First-principles data

- one K atom inserted into a silicon-rich a-SiN:H network containing 13% hydrogen, charge state +1, averaged over cells: HSE06 on r2SCAN geometries (remark: not checked against measurements; the glass is a bond-switching model; a lower path may be missing) barrier to migrate 10 Å from its lowest site 5.70 eV
- nickel interstitial in hydrogenated silicon nitride glass (SiN:H), 20 at.% hydrogen, charge state +1, averaged over cells: DD-PBE0 on r2SCAN geometries (remark: not checked against measurements; the glass is a bond-switching model) barrier to migrate 10 Å from its lowest site 1.50 eV
- an extra Pb atom in fluorosilicate glass (SiOF) with 7% F, charge +1, mean over cells: DD-PBE0 on r2SCAN geometries (remark: not checked against measurements; the glass is a bond-switching model) barrier to migrate 10 Å from its lowest site 1.25 eV
- one additional Ru atom in an amorphous SiO2 network carrying one OH group per six Si atoms, charge state +1, averaged over cells: r2SCAN (remark: not checked against measurements; the glass is a bond-switching model; an electronic state is unsure) barrier to migrate 10 Å from its lowest site 1.42 eV
- interstitial Na in fluorinated silica glass (SiOF) containing 7% F, charge state +1, averaged over cells: r2SCAN+rVV10 on r2SCAN geometries (remark: not checked against measurements; the glass is a bond-switching model) barrier to migrate 10 Å from its lowest site 0.46 eV
- single interstitial La atom in a-LaAlO3, charge state +3, averaged over cells: DD-PBE0 on r2SCAN geometries (remark: not checked against measurements; a learned potential made the glass) barrier to migrate 10 Å from its lowest site 4.21 eV
- Al atom added to borophosphosilicate glass (3 B : 2 P : 14 Si), charge state +1, averaged over cells: r2SCAN (remark: not checked against measurements; the glass is a bond-switching model) barrier to migrate 10 Å from its lowest site 4.89 eV
- isolated In atom dissolved in bond-switching-generated amorphous SiO2 of standard density, charge state +1, averaged over cells: HSE06 on r2SCAN geometries (remark: not checked against measurements; the glass is a bond-switching model) barrier to migrate 10 Å from its lowest site 1.12 eV
- single interstitial Ru atom in a-Ta2O5, charge state 0, averaged over cells: r2SCAN+rVV10 on r2SCAN geometries (remark: not checked against measurements; a learned potential made the glass) barrier to migrate 10 Å from its lowest site 2.17 eV
- an extra Al atom in hydrogenated amorphous silicon carbonitride (SiCN:H) with 39% H, charge +1, mean over cells: PBEsol on r2SCAN geometries (remark: not checked against measurements; the glass is a bond-switching model; a lower path may be missing) barrier to migrate 10 Å from its lowest site 3.09 eV
- single Cu impurity atom in glassy SiOₓ with x = 1.5, charge state +1, averaged over cells: r2SCAN+rVV10 on r2SCAN geometries (remark: not checked against measurements; the glass is a bond-switching model) barrier to migrate 10 Å from its lowest site 0.81 eV
- extra Na atom in OSG (SiCOH) in which one quarter of the bridges are CH2, charge state +1, averaged over cells: DD-PBE0 on r2SCAN geometries (remark: not checked against measurements; the glass is a bond-switching model) barrier to migrate 10 Å from its lowest site 0.70 eV